Calculated properties

Within r2SCAN+D3, Hg3Te2I2 (space group Imma) is found to have a density of 7.23 g/cm³ and an energy above competing phases of 24 meV/atom. As measured, Hg3Te2I2 (monoclinic, C2/c) has a density of 7.508 g/cm³ (calculated from X-ray cell).

rhombohedral thallium niobium molybdenum fluoride (TlNb$_{2}$MoF$_{6}$) (space group R$\bar{3}$m) was studied in r2SCAN+U, where its calculated band gap equals 0.00 eV.

Within r2SCAN+rVV10, trigonal indium chromium fluoride (InCrF$_{3}$) (space group P3$_{1}$21) is found to have a largest atomic moment of 3.08 μB, a magnetisation of 0.63 T and a lead of parallel spins over the best other order of 21 meV per magnetic atom.

Within r2SCAN+rVV10, orthorhombic lanthanum gold sulfide (LaAuS) (space group Pnma) is found to have a net moment of 0.00 μB/atom.